Within r2SCAN+rVV10, a neutral Cr-on-Ga antisite in V4Cr3Ga (P4/mmm) (32-atom cell) is found to have a density of states within about 0.4 eV of the Fermi level of 0.879 states/eV per atom.